vdW-DF-cx gives Ru3Ga [Fm-3m] a total magnetic moment per atom of 0.3 Bohr magnetons per atom.

GGA-PBEsol predicts that PtNi₄ [I4/m] ((001)-plane biaxial strain: +2.4%) has a total magnetic moment per atom of 0.6 Bohr magnetons per atom.

GGA-PBEsol predicts that Co₃AsO₈ [R3̄m] (at 5 gigapascals) (remark: doubtful: a reported test of magnetic order or of stability may not show what is said of it) has a total magnetic moment per atom of 0.2 Bohr magnetons per atom.

LDA gives CoNi₄Al₅ [P3m1] ((0001)-plane biaxial strain: -1.2%) a total magnetic moment per atom of 0.1 Bohr magnetons per atom.

PBEsol+SOC gives Mn₃FeNi₄ [P4/mmm] a total magnetic moment per atom of 2.0 Bohr magnetons per atom.

PBEsol+SOC gives U₃O₈ [Cmmm] ((010)-plane biaxial strain: +1.5%) (remark: doubtful) a total magnetic moment per atom of 0.1 Bohr magnetons per atom.

HSE predicts that MoPt₃ [Pm3̄m] ((001)-plane biaxial strain: +1.5%) has a total magnetic moment per atom of 0.5 Bohr magnetons per atom.

optB88-vdW predicts that Mn3Pt2PdNi2 [Pmmm] has a total magnetic moment per atom of 1.6 Bohr magnetons per atom.

HSE predicts that NaCrS2 [P-3m1] (on the lattice of NaCrSe2) has a total magnetic moment per atom of 0.8 Bohr magnetons per atom.

HSE12s gives PdCo₂PtGe₂ [Amm2] (at 1.5 gigapascals) a total magnetic moment per atom of 0.0 Bohr magnetons per atom.

GGA-PBEsol gives MgVCl6 [R-3] a total magnetic moment per atom of 0.1 Bohr magnetons per atom.

HSE gives MgMn2Hg2Te5 [Cm] (spins alternating (010) planes) a total magnetic moment per atom of 0.0 Bohr magnetons per atom.